DFT results

Q: What does r2SCAN0+SOC give for ordered In0.25Ga0.75As0.5Sb0.5 (space group R3m) (-1.5% biaxial strain in the (11-20) plane)?
A: The ⟨σ_∥⟩ (tension positive) is -2.184 GPa.

Q: What does DFT-r2SCAN give for Y3Rh2Ag (space group P4/mmm) (+1.5% biaxial strain in the (001) plane)?
A: The ⟨σ_∥⟩ (tension positive) is 1.665 GPa.